Computed values

Task: estimate the LDA+U result for KCoO2 in Cmme, No. 67.
Answer: highest spin moment of any atom 2.866 Bohr magnetons

Q: What does DFT-r2SCAN give for CdMnHf2O6 in Pmc21, No. 26?
A: The highest spin moment of any atom is 4.540 Bohr magnetons.

Q: What does DFT-PBEsol give for Fe2Co2Pd in R3m, No. 160?
A: The highest spin moment of any atom is 2.678 Bohr magnetons.

Task: estimate the DFT-PBE result for Cs4BiVCl12 in R-3m, No. 166.
Answer: highest spin moment of any atom 0.546 Bohr magnetons

Task: estimate the PW91 result for Gd2CuO4 in I4/mmm, No. 139.
Answer: highest spin moment of any atom 6.881 Bohr magnetons

Task: estimate the DFT-HSE06 result for Bi2IrCoO6 in P4mm, No. 99.
Answer: highest spin moment of any atom 0.479 Bohr magnetons

Task: estimate the DFT-r2SCAN result for NiNbO4 in P2/c, No. 13.
Answer: highest spin moment of any atom 0.890 Bohr magnetons

Task: estimate the PBEsol+U result for Ti3VO8 in C222, No. 21 (-3% uniaxial strain along [100]).
Answer: highest spin moment of any atom 1.031 Bohr magnetons

Task: estimate the rev-vdW-DF2 result for NbMo2ReS8 in P3m1, No. 156 (+3% biaxial strain in the (0001) plane) (remark: doubtful).
Answer: highest spin moment of any atom 0.197 Bohr magnetons

Task: estimate the PBE+U result for Gd3NbO7 in C2221.
Answer: highest spin moment of any atom 6.840 Bohr magnetons

Q: What does PBE+U give for Cs3CoO3 in P21/c?
A: The highest spin moment of any atom is 2.900 Bohr magnetons.

Task: estimate the PBE+U result for Sn2FeWO6 in C2/m, No. 12.
Answer: highest spin moment of any atom 3.750 Bohr magnetons

Task: estimate the DFT-PBE result for AgCrHfS4 in P2/m (+1.6% uniaxial strain along [100], other dimensions held).
Answer: highest spin moment of any atom 3.181 Bohr magnetons

Task: estimate the DFT (LDA) result for Hf3VO8 in Amm2, No. 38.
Answer: highest spin moment of any atom 0.985 Bohr magnetons

Q: What does DFT-PBE give for LaCoGa4 in Pmma, No. 51?
A: The highest spin moment of any atom is 0.000 Bohr magnetons.

Task: estimate the RPBE result for SrCaTiMnO6 in Pmmm, No. 47 (+0.75% biaxial strain in the (001) plane).
Answer: highest spin moment of any atom 2.603 Bohr magnetons